Computed values

GGA-PBEsol run on Mg2SbCl [P3m1, #156] finished: electron effective mass m* = 0.21 mₑ
GGA-PBEsol run on Cr6RuIrN2 [P4/mmm, #123] finished: DOS within ~0.2 eV of EF = 1.265 states/eV per atom
GGA-PBE run on MnFe2 [Fmmm, #69], -0.8% biaxial strain in the (010) plane finished: atomic volume = 11.1 Å3/atom
GGA-PBEsol run on CsSnBrI2 perovskite [P4/mmm, #123], -1.5% biaxial strain in the (001) plane finished: atomic volume = 42.8 Å3/atom
GGA-PBEsol run on GaSbP2 [Ima2, #46] finished: atomic volume = 21.9 Å3/atom
GGA-PBEsol run on GaAlSb2 [Pm, #6], +0.8% uniaxial strain along [010] finished: electron effective mass m* = 0.03 mₑ
WC run on MnBr2 [C2/m], at 1.5 GPa finished: magnetization M = 0.00 μB/atom
LDA run on MgZn4O5 [I-4m2, #119] finished: directionally averaged hole effective mass (harmonic mean) = 0.626 mₑ